a mean-field microkinetic model on r2SCAN+rVV10//rev-vdW-DF2 (worse than guessing on published processes) gives thermal-mode ALD Mo on Mo(110) (precursor: MoO2F2, co-reactant: CH3CH2OH) (doses: 10 Pa for 2 s then 100 Pa for 10 s, with 5 s purges) (remark: this model missed its lab check; saturation is unsure, as dense layers rebuild the surface; no growth of Mo, with solid MoO2 favoured; that may be false, as this functional puts deposition too far uphill) a net Mo gain per ALD cycle at a substrate temperature of 300 °C of 0.00 atoms/nm² and a net Mo gain per ALD cycle at a substrate temperature of 400 °C of 0.00 atoms/nm².